Calculated properties

When an O atom (bonded to 1 In and 3 Zn at 1.93 to 2.15 Å) in amorphous In-Zn oxide (In:Zn = 1:5) (defect-free, quenched sample 3) is calculated with r2SCAN (remark: such values missed their lab check; a learned potential made the glass), the ¹⁷O C_Q is 1.52 MHz and the EFG asymmetry parameter η is 0.41. We ran r2SCAN on an O atom (of a hydroxyl; neighbours In at 2.19 Å (which has 6 O), In at 2.23 Å (6 O), Ga at 2.24 Å (6 O); H at 0.981 Å; 0.98 Å from the defect) at interstitial H (charge -1; as a hydroxyl; nearest metals Ga at 2.6 Å, In at 2.7 Å, In at 2.7 Å, In at 2.8 Å and Ga at 3.0 Å) in amorphous InGaO_x (In/Ga = 2/1) (remark: such values missed their lab check; a learned potential made the glass; it may ionize in a larger cell; metals trap two of the electrons, and in HSE06 such forms are almost never as stable as charge +1) and found that its ¹⁷O C_Q is -5.77 MHz and its EFG asymmetry parameter η is 0.74. When an O atom (bonded to 2 Ga and 1 Zn; to 2 Ga without the defect; 3.55 Å from the defect) at an O vacancy holding one H (charge +1; as H on metal; the missing O was bonded to 2 Ga and 1 Zn; nearest metals Ga at 1.7 Å, Zn at 3.0 Å, Ga at 3.0 Å, Ga at 3.2 Å and Ga at 3.5 Å) in amorphous Ga-Zn oxide (Ga:Zn = 2:1) is calculated with LAK on r2SCAN geometries (remark: such values missed their lab check; a learned potential made the glass; includes a lasting rearrangement of the glass), the ¹⁷O C_Q is 5.54 MHz. We ran r2SCAN on an O atom (bonded to 3 Ga; to 1 In and 2 Ga without the defect; 2.43 Å from the defect) at interstitial H (charge -1; as a hydroxyl; nearest metals Ga at 2.4 Å, Ga at 2.7 Å, In at 2.8 Å, In at 3.0 Å and Ga at 3.1 Å) in In-Ga-Zn oxide (amorphous, 1:4:1 metal atomic ratio) (remark: such values missed their lab check; a learned potential made the glass; metals trap two of the electrons, and in HSE06 such forms are almost never as stable as charge +1) and found that its ¹⁷O C_Q is 2.45 MHz and its EFG asymmetry parameter η is 0.52. We ran LAK on r2SCAN geometries on an O atom (bonded to 4 In; 2.66 Å from the defect) at an O vacancy holding one H (charge +1; as H on metal; the missing O was bonded to 3 In; nearest metals In at 2.1 Å, In at 2.2 Å, In at 2.3 Å, In at 3.1 Å and In at 3.2 Å) in amorphous In2O3 (remark: such values missed their lab check; a learned potential made the glass) and found that its ¹⁷O C_Q is 1.81 MHz. We ran HSE06 on r2SCAN geometries on an O atom (bonded to 2 Ga and 2 Zn; 3.23 Å from the defect) at interstitial H (charge -1; as H on metal; nearest metals Zn at 1.6 Å, Zn at 2.2 Å, Zn at 2.4 Å, Zn at 2.8 Å and Ga at 2.8 Å) in amorphous Ga-Zn oxide (Ga:Zn = 1:1) (remark: such values missed their lab check; a learned potential made the glass; usually not the lowest form at this charge; includes a lasting rearrangement of the glass) and found that its ¹⁷O C_Q is -2.07 MHz. We ran r2SCAN on an O atom (neighbours Ga at 1.85 Å (which has 4 O), Ga at 2.08 Å (5 O), In at 2.12 Å (5 O); 2.16 Å from the defect) at an O vacancy (charge +2; the missing O was bonded to 1 In and 3 Ga; nearest metals In at 2.0 Å, Ga at 2.3 Å, Ga at 2.3 Å, Ga at 2.6 Å and Ga at 3.4 Å) in In-Ga-Zn oxide (amorphous, 1:2:1 metal atomic ratio) (remark: such values missed their lab check; a learned potential made the glass; includes a lasting rearrangement of the glass) and found that its ¹⁷O C_Q is 4.54 MHz and its EFG asymmetry parameter η is 0.47. We ran r2SCAN on an O atom (bonded to 2 In and 1 Ga; 2.63 Å from the defect) at an O vacancy (charge +2; the missing O was bonded to 1 In and 2 Ga; nearest metals Ga at 1.8 Å, In at 2.1 Å, Ga at 2.6 Å, Ga at 3.2 Å and In at 3.3 Å) in amorphous InGaO_x (In/Ga = 1/2) (remark: such values missed their lab check; a learned potential made the glass; includes a lasting rearrangement of the glass) and found that its ¹⁷O C_Q is 4.51 MHz and its EFG asymmetry parameter η is 0.39. When an O atom (bonded to 3 Ga; 3.98 Å from the defect) at interstitial H (charge -1; as H on metal; nearest metals Ga at 1.5 Å, Ga at 2.4 Å, Ga at 3.1 Å, Ga at 3.2 Å and Ga at 3.3 Å) in Ga2O3 in the amorphous state is calculated with HSE06 on r2SCAN geometries (remark: such values missed their lab check; a learned potential made the glass; usually not the lowest form at this charge), the ¹⁷O C_Q is 5.79 MHz. We ran r2SCAN on an O atom (bonded to 2 In and 2 Zn at 1.98 to 2.20 Å) in amorphous In-Zn oxide (In:Zn = 1:1) (defect-free, quenched sample 6) (remark: such values missed their lab check; a learned potential made the glass) and found that its ¹⁷O C_Q is 3.71 MHz and its EFG asymmetry parameter η is 0.44. We ran LAK on r2SCAN geometries on an O atom (bonded to 1 In and 2 Ga; 2.84 Å from the defect) at an O vacancy with one H 2.6 Å away (charge -1; as H on metal; the missing O was bonded to 2 In and 1 Zn; the metals nearest to the vacant site are In at 1.5 Å, In at 1.9 Å, Zn at 3.3 Å, Zn at 3.4 Å and Zn at 3.5 Å) in amorphous InGaZnO4 of low density (5.53 g/cm³) (remark: such values missed their lab check; a learned potential made the glass; the structure isn't a minimum in HSE06; metals trap two of the electrons, and in HSE06 such forms are almost never as stable as charge +1) and found that its ¹⁷O C_Q is 5.02 MHz. We ran HSE06 on r2SCAN geometries on an O atom (bonded to 1 In and 2 Ga at 1.83 to 2.18 Å) (the lower in coupling of 2 such) in In-Ga-Zn oxide (amorphous, 2:3:1 metal atomic ratio) (non-defective cell, melt-quench realization 7) (remark: such values missed their lab check; a learned potential made the glass) and found that its ¹⁷O C_Q is 3.21 MHz. When an O atom (bonded to 3 In; to 4 In without the defect; 3.04 Å from the defect) at an O vacancy with one H 3.4 Å away (charge -1; as H on metal; the missing O was bonded to 3 In and 1 Zn; the metals nearest to the vacant site are Ga at 1.6 Å, In at 1.7 Å, In at 2.4 Å, Zn at 3.0 Å and In at 3.6 Å) in amorphous In-Ga-Zn oxide (In:Ga:Zn = 2:1:1) is calculated with r2SCAN (remark: such values missed their lab check; a learned potential made the glass; metals trap two of the electrons, and in HSE06 such forms are almost never as stable as charge +1), the ¹⁷O C_Q is -5.36 MHz and the EFG asymmetry parameter η is 0.74. We ran r2SCAN on an O atom (bonded to 1 In and 3 Zn at 1.91 to 2.13 Å) in amorphous InZnO_x (In/Zn = 1/3) (non-defective cell, melt-quench realization 7) (remark: such values missed their lab check; a learned potential made the glass; the sign means little, as η is near 1) and found that its ¹⁷O C_Q is -1.95 MHz and its EFG asymmetry parameter η is 0.95. When an O atom (bonded to 1 In and 2 Ga; 3.45 Å from the defect) at an O vacancy (charge +2; the missing O was bonded to 2 In, 1 Ga and 1 Zn; nearest metals Zn at 2.3 Å, In at 2.5 Å, In at 2.7 Å, Ga at 2.9 Å and In at 3.1 Å) in In-Ga-Zn oxide (amorphous, 3:1:1 metal atomic ratio) is calculated with LAK on r2SCAN geometries (remark: such values missed their lab check; a learned potential made the glass), the ¹⁷O C_Q is 5.18 MHz. We ran LAK on r2SCAN geometries on an O atom (bonded to 1 Ga and 2 Zn; 2.58 Å from the defect) at interstitial H (charge -1; as H on metal; nearest metals Zn at 1.6 Å, Zn at 1.7 Å, Zn at 2.3 Å, Zn at 2.5 Å and Ga at 2.9 Å) in amorphous Ga-Zn oxide (Ga:Zn = 1:2) (remark: such values missed their lab check; a learned potential made the glass; usually not the lowest form at this charge) and found that its ¹⁷O C_Q is 4.16 MHz. When an O atom (bonded to 3 Ga; 2.97 Å from the defect) at interstitial H (charge -1; as a hydroxyl; nearest metals Ga at 2.2 Å, In at 2.6 Å, Ga at 2.8 Å, Ga at 2.8 Å and Ga at 3.1 Å) in amorphous InGaO_x (In/Ga = 1/5) is calculated with LAK on r2SCAN geometries (remark: such values missed their lab check; a learned potential made the glass; metals trap two of the electrons, and in HSE06 such forms are almost never as stable as charge +1; includes a lasting rearrangement of the glass), the ¹⁷O C_Q is 5.33 MHz. We ran LAK on r2SCAN geometries on an O atom (of a hydroxyl; neighbours Zn at 1.94 Å (which has 4 O), Zn at 2.01 Å (4 O), Zn at 2.10 Å (4 O); H at 0.994 Å; 0.99 Å from the defect) at interstitial H (charge +1; as a hydroxyl; nearest metals Zn at 2.5 Å, Ga at 2.5 Å, Zn at 2.5 Å, Zn at 2.6 Å and Zn at 2.7 Å) in amorphous GaZnO_x (Ga/Zn = 1/5) (remark: such values missed their lab check; a learned potential made the glass) and found that its ¹⁷O C_Q is -4.53 MHz and its EFG asymmetry parameter η is 0.72. When an O atom (bonded to 3 In and 1 Zn; 3.29 Å from the defect) at an O vacancy holding one H (charge +1; as H on metal; the missing O was bonded to 4 In and 1 Zn; nearest metals Zn at 2.1 Å, In at 2.3 Å, In at 2.3 Å, In at 2.5 Å and In at 2.7 Å) in amorphous InZnO_x (In/Zn = 2/1) is calculated with r2SCAN (remark: such values missed their lab check; a learned potential made the glass), the ¹⁷O C_Q is 4.87 MHz and the EFG asymmetry parameter η is 0.46. When an O atom (bonded to 2 Ga and 1 Zn at 1.83 to 2.04 Å) in amorphous GaZnO_x (Ga/Zn = 5/1) (non-defective cell, melt-quench realization 6) is calculated with HSE06 on r2SCAN geometries (remark: such values missed their lab check; a learned potential made the glass), the ¹⁷O C_Q is 5.98 MHz. We ran HSE06 on r2SCAN geometries on an O atom (bonded to 4 In at 2.12 to 2.31 Å) in In-Ga-Zn oxide (amorphous, 10:1:1 metal atomic ratio) (non-defective cell, melt-quench realization 5) (remark: such values missed their lab check; a learned potential made the glass) and found that its ¹⁷O C_Q is 2.55 MHz. We ran r2SCAN on an O atom (bonded to 2 In and 1 Ga; 2.69 Å from the defect) at interstitial H (charge -1; as H on metal; nearest metals In at 1.8 Å, In at 2.2 Å, In at 2.5 Å, Ga at 3.0 Å and Ga at 3.2 Å) in amorphous InGaO_x (In/Ga = 1/1) (remark: such values missed their lab check; a learned potential made the glass; usually not the lowest form at this charge) and found that its ¹⁷O C_Q is -3.17 MHz and its EFG asymmetry parameter η is 0.88. When an O atom (neighbours Zn at 1.89 Å (which has 3 O), Ga at 1.94 Å (5 O), Zn at 2.09 Å (4 O), In at 2.17 Å (6 O); 2.84 Å from the defect) at an O vacancy holding one H (charge +1; as H on metal; the missing O was bonded to 3 In and 1 Zn; nearest metals In at 2.2 Å, In at 2.3 Å, Zn at 2.5 Å, In at 2.6 Å and Ga at 3.3 Å) in amorphous In-Ga-Zn oxide (In:Ga:Zn = 4:1:1) is calculated with LAK on r2SCAN geometries (remark: such values missed their lab check; a learned potential made the glass), the ¹⁷O C_Q is 3.83 MHz and the EFG asymmetry parameter η is 0.48. When an O atom (bonded to 1 Ga and 3 Zn; 1.53 Å from the defect) at interstitial H (charge +1; as a hydroxyl; nearest metals Ga at 2.2 Å, Zn at 2.3 Å, Zn at 2.3 Å, Zn at 2.7 Å and Zn at 2.8 Å) in In-Ga-Zn oxide (amorphous, 1:3:6 metal atomic ratio) is calculated with LAK on r2SCAN geometries (remark: such values missed their lab check; a learned potential made the glass; includes a lasting rearrangement of the glass), the ¹⁷O C_Q is 3.10 MHz. When an O atom (bonded to 1 In, 1 Ga and 2 Zn; 3.43 Å from the defect) at interstitial H (charge -1; as a hydroxyl; nearest metals Zn at 2.5 Å, Zn at 2.5 Å, Zn at 2.7 Å, Ga at 2.8 Å and In at 3.1 Å) in In-Ga-Zn oxide (amorphous, 1:1:2 metal atomic ratio) is calculated with r2SCAN (remark: such values missed their lab check; a learned potential made the glass; it may ionize in a larger cell; metals trap two of the electrons, and in HSE06 such forms are almost never as stable as charge +1; includes a lasting rearrangement of the glass), the ¹⁷O C_Q is 2.74 MHz and the EFG asymmetry parameter η is 0.31. When an O atom (bonded to 2 In and 2 Zn at 2.04 to 2.14 Å) in In-Ga-Zn oxide (amorphous, 5:1:3 metal atomic ratio) (non-defective cell, melt-quench realization 6) is calculated with HSE06 on r2SCAN geometries (remark: such values missed their lab check; a learned potential made the glass), the ¹⁷O C_Q is 4.61 MHz. When an O atom (bonded to 1 In, 1 Ga and 2 Zn; 3.20 Å from the defect) at an O vacancy (charge 0; the missing O was bonded to 2 Ga and 1 Zn; nearest metals Ga at 1.3 Å, Zn at 1.9 Å, Ga at 2.7 Å, Zn at 2.8 Å and In at 3.4 Å) in In-Ga-Zn oxide (amorphous, 2:1:2 metal atomic ratio) is calculated with LAK on r2SCAN geometries (remark: such values missed their lab check; a learned potential made the glass; includes a lasting rearrangement of the glass; the sign means little, as η is near 1), the ¹⁷O C_Q is -2.25 MHz. We ran r2SCAN on an O atom (bonded to 3 In; 3.72 Å from the defect) at an O vacancy (charge +2; the missing O was bonded to 2 In and 2 Ga; nearest metals Ga at 2.2 Å, Ga at 2.3 Å, In at 2.3 Å, In at 2.4 Å and Ga at 3.6 Å) in amorphous InGaO_x (In/Ga = 3/1) (remark: such values missed their lab check; a learned potential made the glass) and found that its ¹⁷O C_Q is 5.67 MHz and its EFG asymmetry parameter η is 0.30. When an O atom (bonded to 2 In and 1 Ga; 3.22 Å from the defect) at interstitial H (charge +1; as a hydroxyl; nearest metals Ga at 2.4 Å, Ga at 2.6 Å, Ga at 2.6 Å, In at 2.6 Å and In at 2.9 Å) in amorphous In-Ga-Zn oxide (In:Ga:Zn = 3:2:1) is calculated with r2SCAN (remark: such values missed their lab check; a learned potential made the glass), the ¹⁷O C_Q is 4.89 MHz and the EFG asymmetry parameter η is 0.37. We ran LAK on r2SCAN geometries on an O atom (neighbours Zn at 1.97 Å (which has 4 O), Zn at 2.01 Å (4 O), In at 2.09 Å (5 O), In at 2.24 Å (5 O); 2.53 Å from the defect) at an O vacancy with one H 2.4 Å away (charge -1; as H on metal; the missing O was bonded to 2 In and 2 Zn; the metals nearest to the vacant site are In at 1.8 Å, Zn at 2.2 Å, In at 2.4 Å, Zn at 2.4 Å and Zn at 3.5 Å) in amorphous In-Zn oxide (In:Zn = 1:2) (remark: such values missed their lab check; a learned potential made the glass; it may ionize in a larger cell; metals trap two of the electrons, and in HSE06 such forms are almost never as stable as charge +1) and found that its ¹⁷O C_Q is 1.39 MHz and its EFG asymmetry parameter η is 0.19. We ran HSE06 on r2SCAN geometries on an O atom (bonded to 1 In, 1 Ga and 2 Zn; 3.89 Å from the defect) at interstitial H (charge -1; as a hydroxyl; nearest metals Ga at 2.4 Å, Ga at 2.6 Å, Ga at 2.6 Å, Zn at 2.7 Å and Zn at 2.8 Å) in amorphous In-Ga-Zn oxide (In:Ga:Zn = 1:1:4) (remark: such values missed their lab check; a learned potential made the glass; it may ionize in a larger cell; metals trap two of the electrons, and in HSE06 such forms are almost never as stable as charge +1; includes a lasting rearrangement of the glass) and found that its ¹⁷O C_Q is -1.84 MHz. We ran r2SCAN on an O atom (bonded to 3 In and 1 Zn; 3.30 Å from the defect) at an O vacancy (charge 0; the missing O was bonded to 3 In; nearest metals In at 2.3 Å, In at 2.3 Å, In at 2.4 Å, In at 2.8 Å and In at 3.2 Å) in amorphous InZnO_x (In/Zn = 5/1) (remark: such values missed their lab check; a learned potential made the glass) and found that its ¹⁷O C_Q is -2.81 MHz and its EFG asymmetry parameter η is 0.63.